PBEsol predicts that Hf4W [No. 87] (remark: without LO-TO splitting) has a highest phonon wavenumber at q = 0 (without LO–TO splitting) of 157 cm⁻¹.
r2SCAN gives Cs2F4Sr [No. 139] (under biaxial strain of +0.5% in the (001) plane) (remark: without LO-TO splitting) a highest phonon wavenumber at q = 0 (without LO–TO splitting) of 360 cm⁻¹.